First-principles data

When ReMo4S9Te (space group Cm, No. 8) is calculated with rVV10, the D(E) averaged from about 0.4 eV below to about 0.4 eV above E<sub>F</sub> is 0.495 states/eV per atom, the spin polarisation of the electronic states near the Fermi level is 4.13 % and the largest on-site spin moment is 0.272 μB.
When a neutral Ba vacancy (18-fold site) in Ba3Au9Sn2 (space group C2/m) (28-atom cell) is calculated with r2SCAN+SOC, the D(E) averaged from about 0.4 eV below to about 0.4 eV above E<sub>F</sub> is 0.369 states/eV per atom.
When a ScPdGa(001) slab (space group Pnma, no. 62) (t<sub>film</sub> = 15.0 Å) is calculated with r2SCAN, the average nearest-neighbour interatomic distance is 2.614 Å, the geometric slab thickness excluding atomic radii is 13.82 Å and the shortest interatomic distance d<sub>min</sub> is 2.444 Å.
When a HfIr<sub>2</sub>Zn(110) slab (space group Fm-3m, no. 225) (t<sub>film</sub> = 4.4 Å) is calculated with HSE06 (remark: doubtful), the D(E) averaged from about 0.2 eV below to about 0.2 eV above E<sub>F</sub> is 0.422 states/eV per atom.
We ran PBEsol on a Ti<sub>5</sub>CrN<sub>6</sub>(010) slab (space group C2/m, no. 12) (t<sub>film</sub> = 13.3 Å) (remark: not the ground state) and found that its E<sub>surf</sub> is 2.87 J/m².
When a Pd<sub>4</sub>Te(110) slab (space group P-42<sub>1</sub>c, no. 114) (t<sub>film</sub> = 7.6 Å) is calculated with PBEsol, the E<sub>surf</sub> is 1.31 J/m².
When Ni<sub>2</sub>InBi (space group P-6m2, no. 187) is calculated with HISS, the D(E) averaged from about 0.4 eV below to about 0.4 eV above E<sub>F</sub> is 0.349 states/eV per atom.
When a neutral zinc monovacancy in RhCoZnAl (space group F-43m, no. 216) (vs. pure elements, 32 atoms/cell) is calculated with r2SCAN, the defect formation energy is 2.62 eV.